DFT results

r²SCAN+rVV10 run on Ag₂CdSiTe₄ in I4̄2m finished: BTE-calculated LTC along the a axis at 300 K using r2SCAN = 0.81 W/(m K), lattice thermal conductivity along the b axis at 300 K (BTE, r2SCAN) = 0.81 W/(m K), c-axis lattice thermal conductivity at 300 K from the Boltzmann transport equation with r2SCAN = 0.63 W/(m K), Λ_50 at 300 K (phonon BTE, r2SCAN) = 14.4 nm, direction-averaged phonon thermal conductivity of the isotopically pure crystal at 300 K from the Boltzmann transport equation with r2SCAN = 0.76 W/(m K), four-phonon contribution to the total scattering rate of heat-carrying phonons at 300 K (BTE, r2SCAN) = 30.8 %
DFT (r2SCAN) run on Tm3CoSi2 in Pnma (remark: 4f moments left out) finished: maximum magnetic moment on an individual atom = 0.69 μB, saturation magnetization = 0.02 T, magnitude of the spin polarisation P at the Fermi energy = 46 %, energy change from FM to the most stable non-FM ordering = 10 meV per magnetic atom
G0W0 with spin-orbit coupling run on In₆Se₃S₂ in P2₁/m finished: calculated bandgap = 0.93 eV
DFT (r2SCAN) run on TiMn₂B₄ in Immm finished: magnetization M = 0.66 μB per atom